{"compound": "MgInRhO4", "space_group": "P4122, no. 91", "method": "HSE", "calculated Eg (direct) [eV]": 3.42, "calculated band gap with SOC [eV]": 3.28}
{"compound": "KAgZnCl4", "space_group": "P21/m", "method": "HSE", "calculated Eg (direct) [eV]": 4.73, "calculated band gap with SOC [eV]": 4.66}